First-principles data

CSi$_3$ (#12)
functional: GFN1-xTB (tight binding)
average volume per atom: 16.3 Å^3/atom

CsRbHgTe (F-43m)
functional: r2SCAN meta-GGA
electron effective mass m*: 0.35 mₑ

ordered Ga$_{0.25}$Al$_{0.75}$N (#8), biaxial ε$_∥$ = -1%, (001) plane
functional: PET-OMAD-S (machine-learned potential)
ΔE vs. the undeformed cell: 2.458 meV atom⁻¹
⟨σ$_∥$⟩ (tension positive): -3.743 GPa

SrCa2NSb (P4/mmm)
functional: HSE06 hybrid DFT
calculated lowest direct band-gap energy E$_{dir}$: 0.953 eV
hole conductivity effective mass (directional harmonic mean): 0.208 mₑ

C$_2$VW$_2$ (#71)
functional: GGA-PBEsol
average volume per atom: 11.0 Å^3/atom

Be$_2$CuScTe$_4$ (#121)
functional: SCAN
remark: doubtful: it includes the strain energy of another functional's geometry
formation energy from the elements: -0.53 eV/atom

Pb$_2$S$_2$SeZn (#15)
functional: GGA-PBEsol
remark: without LO-TO splitting
highest Γ-point phonon frequency: 300 cm^-1

MgNbOsGa (F-43m)
functional: CAM-B3LYP
calculated band-gap energy: 3.31 eV

ordered Ti$_{0.5}$Zr$_{0.5}$Si (#12)
functional: WC
density of states within about 0.2 eV of the Fermi energy: 0.557 states/eV per atom
mean magnitude of the group velocity on the Fermi surface: 4.186 10⁵ m/s

Co8AgPd (C2/m)
functional: HSE06 hybrid DFT
remark: doubtful: the cell isn't fully relaxed
average volume per atom: 13.1 Å^3/atom

MoRu$_3$ (#25)
functional: DFT-LDA
density of states within about 0.2 eV of the Fermi energy: 0.917 states/eV per atom
mean magnitude of the group velocity on the Fermi surface: 4.470 10⁵ m/s

GaAl2P3 (I-4m2), +1% biaxial strain in the (001) plane
functional: r2SCAN meta-GGA
remark: without LO-TO splitting
highest Γ-point phonon frequency: 452 cm^-1

CdInPS (#160)
functional: r2SCAN+D3(BJ)-ATM
average volume per atom: 25.3 Å^3/atom

Ni$_2$P$_2$Sm (#69), biaxial ε$_∥$ = +1%, (001) plane
functional: HSE06 hybrid DFT
magnetic moment per atom: 0.00 μ_B/atom

Al4PNSb2 (P-4m2)
functional: DFT-LDA
average volume per atom: 20.3 Å^3/atom

Cu$_4$YZn$_2$ (#139), biaxial ε$_∥$ = +2.25%, (001) plane
functional: GGA-PBEsol
lowest zone-center optical phonon frequency (negative if imaginary): 92.27 cm^-1

ordered KBr$_{0.2}$I$_{0.8}$ (#139)
functional: GGA-PBEsol
Debye temperature derived from elastic moduli: 137.3 K

PtSSe (#10)
functional: rVV10
highest zone-center phonon frequency of the computed cell: 314.4 cm^-1
mixing enthalpy with respect to R$\bar{3}$m PtS$_2$ and R$\bar{3}$m PtSe$_2$: 3.981 meV atom⁻¹

NiGeO3 (R-3)
functional: MACE-MPA-0 (machine-learned potential)
average volume per atom: 10.0 Å^3/atom

AuLaO$_2$S (#4), biaxial ε$_∥$ = -2.4%, (001) plane
functional: r2SCAN meta-GGA
lowest zone-center optical phonon frequency (negative if imaginary): 44.44 cm^-1

ordered SbSe$_{1.5}$S$_{0.5}$ (#8)
functional: PET-MAD-S 1.6+D3(BJ) (machine-learned potential)
bulk elastic modulus: 24 GPa

BaGe$_3$Pd (#107), -1% [110] uniaxial strain
functional: SevenNet-l3i5 (machine-learned potential)
average volume per atom: 22.5 Å^3/atom

TiRuAl (P-62m)
functional: optB86b-vdW
formation energy from the elements: -0.55 eV/atom

AuGa$_2$Zr (#123)
functional: PET-MAD-S 1.6 (machine-learned potential)
formation energy from the elements: -0.54 eV/atom

GePbS$_2$Sn$_4$Te$_4$ (#8)
functional: r2SCAN meta-GGA
average volume per atom: 30.3 Å^3/atom

Ag$_2$GaZn (#69)
functional: PET-MAD-S 1.6 (machine-learned potential)
highest zone-center phonon frequency of the computed cell: 178.1 cm^-1

AgLuSSe (#166), biaxial ε$_∥$ = -1.5%, (11$\bar{2}$0) plane
functional: HSE06 hybrid DFT
calculated band-gap energy: 2.30 eV

ordered KBr$_{0.5}$Cl$_{0.5}$ (#187)
functional: DSH+SOC
calculated band-gap energy: 8.30 eV

AuGaZr (#216), +1.5% [001] uniaxial strain
functional: GGA-PBEsol
ΔE vs. the undeformed cell: 1.339 meV atom⁻¹
uniaxial stress (+ tensile, − compressive): 1.475 GPa

ordered Cd$_{0.2}$Zn$_{0.8}$Se$_{0.4}$Te$_{0.6}$ (#160)
functional: PET-OMat-S (machine-learned potential)
formation energy from the elements: -0.52 eV/atom

F$_6$GaTl (#148)
functional: r2SCAN meta-GGA
remark: without LO-TO splitting
highest Γ-point phonon frequency: 595 cm^-1

La$_2$MgY (#99), +1.6% biaxial (001) strain at constant perpendicular cell length
functional: GGA-PBEsol
remark: without LO-TO splitting
highest Γ-point phonon frequency: 196 cm^-1